Calculated properties

monoclinic Pd2GeSi in No. 11, constrained to the Ni2GeSi lattice | optB86b-vdW | DOS near E_F (about ±0.2 eV) 0.194 states/eV per atom
tetragonal Mo5W in No. 123, -1.6% [001] uniaxial strain | DFT-PBE | DOS near E_F (about ±0.2 eV) 0.559 states/eV per atom
bcc Cs | vdW-DF2 | DOS near E_F (about ±0.2 eV) 0.975 states/eV per atom | Fermi velocity averaged over the Fermi surface 6.434 10⁵ m/s
IrPt3Ge2Si2 in Pm, +2% biaxial strain in the (001) plane | rev-vdW-DF2 | DOS near E_F (about ±0.2 eV) 0.284 states/eV per atom | strain energy per atom 10.58 meV/atom | mean in-plane stress σ_∥ (positive = tensile) 5.148 GPa
rhombohedral CSi3 in No. 166 | BLYP | DOS near E_F (about ±0.2 eV) 0.098 states/eV per atom
orthorhombic CaGe2 in No. 65 | DFT-PBE | DOS near E_F (about ±0.2 eV) 0.419 states/eV per atom | energy per atom referenced to the R-3m structure 98.83 meV/atom
tetragonal ZrCoLa2O6 in No. 123, constrained to the La2CoTiO6 lattice | PW91+U | DOS near E_F (about ±0.2 eV) 0.270 states/eV per atom | near-E_F spin polarization -57.71 % | maximum local spin moment 2.608 Bohr magnetons
monoclinic PtHfSe4 in No. 12 | PBE+D3(BJ) (remark: doubtful) | DOS near E_F (about ±0.2 eV) 0.139 states/eV per atom
trigonal Ge2V2Te5 in No. 164, +1.5% shear deformation between [1-100] and [11-20] | rVV10 | DOS near E_F (about ±0.2 eV) 0.832 states/eV per atom | near-E_F spin polarization 94.85 % | maximum local spin moment 2.027 Bohr magnetons | strain energy per atom 0.484 meV/atom | shear stress σ_s 0.362 GPa
RuCoAl2 in P4/mmm | WC | DOS near E_F (about ±0.2 eV) 0.572 states/eV per atom | Fermi velocity averaged over the Fermi surface 4.191 10⁵ m/s
orthorhombic AgW3 in No. 65, at a pressure of 4.5 GPa | r2SCAN+rVV10 | DOS near E_F (about ±0.2 eV) 0.579 states/eV per atom | Fermi velocity averaged over the Fermi surface 5.515 10⁵ m/s
orthorhombic Nb3Ta2N5 in No. 38 | WC (remark: doubtful) | DOS near E_F (about ±0.2 eV) 0.073 states/eV per atom
trigonal HfSeTe in No. 156, +3% [1-100] uniaxial strain, lateral dimensions fixed | DFT-PBE | DOS near E_F (about ±0.2 eV) 0.153 states/eV per atom | Fermi velocity averaged over the Fermi surface 3.613 10⁵ m/s
tetragonal CuO in No. 131, +1.5% biaxial (001) strain at constant perpendicular cell length | DFT-r2SCAN | DOS near E_F (about ±0.2 eV) 0.550 states/eV per atom | Fermi velocity averaged over the Fermi surface 2.989 10⁵ m/s
trigonal NiPtTe2 in No. 164 | DFT-PBEsol | DOS near E_F (about ±0.2 eV) 0.647 states/eV per atom
orthorhombic Pt2MoTa in No. 25, constrained to the WMoPt2 lattice | PBEsol+SOC | DOS near E_F (about ±0.2 eV) 0.465 states/eV per atom | Fermi velocity averaged over the Fermi surface 5.040 10⁵ m/s